Computed values

We ran DFT (r2SCAN) on Ca3LaSe4 [Cmmm] and found that its energy of formation is -2.27 eV per atom.

We ran DFT (PBEsol) on Ti5Cu3Ga2 [P3m1] and found that its energy of formation is -0.04 eV per atom.

We ran PET-MAD-S 1.6 (machine-learned potential) on CsAgC2 [P42/mmc, tetragonal] and found that its energy of formation is 0.27 eV per atom.

We ran SevenNet-0 (machine-learned potential) on BaScGeF [P4/nmm, tetragonal] and found that its energy of formation is -1.84 eV per atom.